{"formula": "amorphous InGaZnO4 of low density (5.24 g/cm³)", "case": "O atom (bonded to 1 In and 2 Ga; 3.96 Å from the defect) at an O vacancy holding one H (charge +1; as H on metal; the missing O was bonded to 1 In, 1 Ga and 1 Zn; nearest metals Zn at 1.8 Å, In at 2.0 Å, Ga at 2.8 Å, Zn at 3.0 Å and Zn at 3.3 Å)", "xc": "r2SCAN meta-GGA", "remark": "such values missed their lab check; a learned potential made the glass; the structure isn't a minimum in HSE06", "¹⁷O QCC (C_Q) [MHz]": 5.91, "EFG tensor asymmetry": 0.32}